DFT results

α-Ga$_2$O$_3$ in #167, Cu$_\text{i}$ defect, [defect] = 1×10²⁰ cm⁻³, q = +1, ignoring scattering from mobile carriers
functional: HSE06 (partly with r²SCAN force constants) + T-matrix and Boltzmann transport
remark: the same calculation in r2SCAN missed its lab check on dopants that give free carriers; the defect's scattering is probably a little low; rough, as an atom is too loosely held to be harmonic
mean phonon relaxation rate due to defect scattering at 1.5 THz: 4.5 ns⁻¹
mean phonon relaxation rate due to defect scattering at 2 THz: 38 ns⁻¹
mean phonon relaxation rate due to defect scattering at 3 THz: 120 ns⁻¹
mean phonon relaxation rate due to defect scattering at 4 THz: 91 ns⁻¹
mean phonon relaxation rate due to defect scattering at 6 THz: 92 ns⁻¹
mean phonon relaxation rate due to defect scattering at 8 THz: 140 ns⁻¹

bixbyite In2O3 in Ia-3, Mo on In's site, C2-symmetric In site, charge +2, 1 unpaired electron, no free-carrier scattering, 1e20 defects/cm³
functional: r²SCAN + T-matrix and Boltzmann transport
remark: this method missed its lab check on dopants that give free carriers; the defect's scattering is probably a little low; leaves out scattering by the defect's spin or reorientation
mean phonon relaxation rate due to defect scattering at 0.5 THz: 0.026 ns⁻¹
mean phonon relaxation rate due to defect scattering at 1 THz: 0.38 ns⁻¹
mean phonon relaxation rate due to defect scattering at 1.5 THz: 1.9 ns⁻¹
mean phonon relaxation rate due to defect scattering at 2 THz: 6.9 ns⁻¹
mean phonon relaxation rate due to defect scattering at 3 THz: 57 ns⁻¹
mean phonon relaxation rate due to defect scattering at 4 THz: 69 ns⁻¹